Simulation summary

According to r2SCAN+U, rutile iron dioxide has a largest atomic moment of 3.28 μB, a magnetisation of 0.00 T and a lead of parallel spins over the best other order of -101 meV per magnetic atom.